{"formula": "trigonal Ta3WCr2C6", "sg": "P3, No. 143", "xc": "DFT-LDA", "density of states within about 0.4 eV of the Fermi energy [states/eV per atom]": 0.427}